When the reaction Ru(tmm)(CO)3 → Ru(tmm)(CO)2* + CO* (Ru(tmm)(CO)3 = tricarbonyl(trimethylenemethane)ruthenium) at a full inhibitor layer of aniline (bound by aniline → C6H6N* + ½ H2; 1.9 per nm²) on bare Ru(0001) (1.57 nm² cell) is calculated with r2SCAN+rVV10, the Bader charge on the reacting C atom in the transition state is 0.70 e.
We ran r2SCAN+rVV10 on the reaction Hf(MeCp)2Me2 → C14H19Hf* + H* (by C-H scission; Hf(MeCp)2Me2 = dimethylbis(methylcyclopentadienyl)hafnium) at a full inhibitor layer of aniline (bound by aniline → C6H6N* + ½ H2; 2.0 per nm²), less one molecule per cell, on bare W(110) (1.48 nm² cell) (remark: an unconfirmed saddle) and found that its Bader charge on the reacting C atom in the transition state is -0.50 e and its Bader charge on the reacting H atom in the transition state is -0.21 e.
When the reaction RuCp2 → C10H9Ru* + H* (by C-H scission; RuCp2 = bis(cyclopentadienyl)ruthenium) at a full inhibitor layer of ethanol (bound by EtOH → C2H5O* + ½ H2; 4.7 per nm²) on pristine Cu(111) (1.48 nm² of surface per supercell) is calculated with r2SCAN+rVV10 (remark: an unconfirmed saddle; the inhibitors move aside, over an unknown barrier), the Bader charge on the reacting C atom in the transition state is -0.30 e and the Bader charge on the reacting H atom in the transition state is -0.08 e.
We ran r2SCAN+rVV10 on the reaction Ru(C6H6)(chd) → C12H13Ru* + H* (by C-H scission; Ru(C6H6)(chd) = (benzene)(1,3-cyclohexadiene)ruthenium) on pristine Co(0001) (0.84 nm² of surface per supercell) (remark: crowded by its periodic images) and found that its Bader charge on the reacting C atom in the transition state is -0.29 e and its Bader charge on the reacting H atom in the transition state is -0.10 e.
When the reaction [CO2]H* + RuO4 → [CO2]ORuO2(OH)* at a full inhibitor layer of HCOOH (bound by HCOOH + NH2* → CHO2* + NH3; 4.3 per nm²), less one molecule per cell, on amorphous Si3N4 film surface with NH2 and NH site densities of 4.3 and 4.3 nm⁻², respectively (1.16 nm² of surface per supercell) is calculated with r2SCAN+rVV10 (remark: one patch of a glass that a learned potential made; the slab has a lower form), the Bader charge on the reacting C atom in the transition state is 1.71 e and the Bader charge on the reacting H atom in the transition state is 0.36 e.
We ran r2SCAN+rVV10 on the reaction CH4(g) → CH3* + H* (dissociative adsorption; CH3 goes to the Ga rest atom and H to the Ga adatom) at an adatom and the nearest rest atom (bare Ga and bare Ga) on clean GaN(0001)-2×2 with Ga adatoms (1.05 nm² cell) and found that its Bader charge on the reacting C atom in the transition state is -0.46 e and its Bader charge on the reacting H atom in the transition state is 0.00 e.
We ran r2SCAN+rVV10 on the reaction GeH4(g) → GeH3* + H* (dissociative adsorption; GeH3 goes to the C atom and H to the Si atom) at an atom of a step's edge and a top atom bonded to it (bare Si and bare C) on H-precovered 4H-SiC(000-1) surface with bilayer steps, bare only where the reaction needs open sites (slab model with a 2.62 nm² lateral cell) and found that its Bader charge on the reacting C atom in the transition state is -2.76 e, its Bader charge on the reacting Si atom in the transition state is 2.84 e, its Bader charge on the reacting Ge atom in the transition state is 1.41 e and its Bader charge on the reacting H atom in the transition state is -0.57 e.
When the reaction Hf(NMe2)4 → C8H23HfN4* + H* (by C-H scission; Hf(NMe2)4 = tetrakis(dimethylamido)hafnium) at a full inhibitor layer of bis(dimethylamino)dimethylsilane (bound by SiMe2(NMe2)2 → SiC6H17N2* + ½ H2; 2.0 per nm²) on pristine Mo(110) (1.54 nm² of surface per supercell) is calculated with r2SCAN+rVV10 (remark: an unconfirmed saddle; the inhibitors move aside, over an unknown barrier), the Bader charge on the reacting C atom in the transition state is 0.47 e and the Bader charge on the reacting H atom in the transition state is -0.34 e.
We ran r2SCAN+rVV10 on the etch step (*CH2)SiF2(CH3) + H2O(g) → *CH3 + SiF2(CH3)(OH)(g) (H2O breaking the last Si-C back bond) on α-cristobalite SiO2(101) with 4.9 single silanols per nm² (1.63 nm² cell) (remark: charges from the smooth valence density) and found that its Bader charge on the reacting C in the TS is -1.28 e, its Bader charge on the reacting Si in the TS is 3.04 e, its Bader charge on the reacting O in the TS is -1.41 e and its Bader charge on the reacting H in the TS is 0.54 e.
We ran r2SCAN+rVV10 on the reaction RuCp2 → C10H9Ru* + H* (by C-H scission, on the surface's metal atoms; RuCp2 = bis(cyclopentadienyl)ruthenium) at a full inhibitor layer of aniline (bound by aniline → C6H6N* + ½ H2; 4.5 per nm²), less one molecule per cell, on TiN (100), bare (1.78 nm² of surface per supercell) (remark: an unconfirmed saddle) and found that its Bader charge on the reacting C atom in the transition state is -0.45 e and its Bader charge on the reacting H atom in the transition state is 0.41 e.
We ran r2SCAN+rVV10 on the reaction AcOH → C2H3O2* + H* (by C-H scission; AcOH = acetic acid) on pristine Pt(111) (1.07 nm² of surface per supercell) (remark: its electronic state is in doubt) and found that its Bader charge on the reacting C atom in the transition state is -0.12 e and its Bader charge on the reacting H atom in the transition state is 0.11 e.